Computed values

## triclinic B27Bi8F9O36 (P1)
r2SCAN+rVV10 results
atomic volume: 13.4 Å³ per atom

## trigonal F6K2Os (P-3m1)
r2SCAN+rVV10 results
atomic volume: 14.3 Å³ per atom